{"compound": "Ca₆Bi₃O", "space_group": "Cmc2₁", "method": "r2SCAN+rVV10, for the best-conducting or the mean polarisation", "remark": "above a zero of ε1 at 0.84 eV that is too damped to count", "lowest plasmon energy ħω_p (highest-conductivity or averaged polarization) [eV]": 11.30}